Calculated properties

Crystal; Case; Method; Remark; Shortest In-Mo distance from the solute [Å]; Shortest In-Al distance from the solute [Å]; Shortest In-O distance from the solute [Å]; Bader charge of the In solute [e]; Voronoi volume of the In solute [Å³]
interfacial In in the Mo(110)/Al₂O₃(0001) coincidence interface (alpha polymorph of Al₂O₃, Al-terminated); most stable site, one solute atom per 0.77 nm², matched at 11:4 surface cells, rotated by 7.1°, Al2O3 strained by 2.4% and -3.9%; r²SCAN; an idealized interface, with no sites tried inside the Al2O3; 2.81; 2.96; 3.47; -0.17; 19.6